We ran r2SCAN meta-GGA on Ag2Au3F6 (R-3c) and found that its shortest Au–F bond length is 2.00 Å and its shortest Ag–F bond length is 2.38 Å.
When orthorhombic AlCa (Pbcm) is calculated with r2SCAN meta-GGA, the V/N is 25.9 Å³ per atom.